DFT results

r2SCAN run on Ba1 La2 Se3 (10-10) [P-3m1], 15.0-Å-thick slab finished: density of states within about 0.2 eV of the Fermi level = 0.587 states/eV per atom
HSE06 run on Nb1 Ti8 (110) [I4/mmm], 12.3-Å-thick slab finished: computed band gap = 0.00 eV
PBEsol run on CoPt4 [R-3m], (10-11) surface, 4.7 Å film finished: computed band gap = 0.00 eV
r2SCAN+D3(BJ)-ATM run on Ag1 K1 O2 [Pmmm], neutral V_Ag defect, 32 atoms per supercell, pure elements as reference finished: formation energy = 4.18 eV
r2SCAN run on Ag1 In4 (110) [I4/m], 4.9-Å-thick slab finished: work function = 4.35 eV
PBEsol run on In1 Ni2 Sn1 [Pmm2], neutral Sn_In defect (next to 1 In, 6 Ni and 2 Sn), 24 atoms per supercell, pure elements as reference finished: formation energy = -0.11 eV
PBEsol run on tetragonal cerium dicarbide (110) [I4/mmm], 10.5-Å-thick slab finished: work function = 2.67 eV; vs experiment: CeC2 (I4/mmm): work function = 2.49 eV
PBEsol run on NbIr3 [Pm-3m], Bi substituting for Ir, 1 in 24 finished: substitution energy = 3.27 eV